At the RPBE//rev-vdW-DF2 level, *CH3 → *CH2 + *H over Mo(110) (remark: not checked against measurements) shows a ΔE_rxn (species adsorbed separately) of -0.20 eV.

According to optB88-vdW//rev-vdW-DF2, *CH2CC → *CHCC + *H over Ru(0001) (remark: not checked against measurements) has a ΔE_rxn (species adsorbed separately) of 0.07 eV.